First-principles data

A substitutional sulfur impurity at the oxygen site adjacent to a substitutional nitrogen impurity at the oxygen site in baddeleyite-type HfO2 (net charge +1, oxygen site of coordination number 3, defect symmetry C1) was studied in r2SCAN meta-GGA, where its N–S bond length at the defect equals 1.723 Å and its total spin magnetic moment equals 0 μ_B.